{"compound": "MgBe2P2", "space_group": "P-3m1", "system": "-2.4% uniaxial strain along [11-20], other dimensions held", "method": "HSE06@PBE", "theoretical E_gap [eV]": 1.05}
{"compound": "WVS2Se2", "space_group": "P-6m2", "method": "PET-OMat-S (machine-learned potential)", "remark": "doubtful: it includes the strain energy of another functional's geometry", "heat of formation [eV atom⁻¹]": -0.73}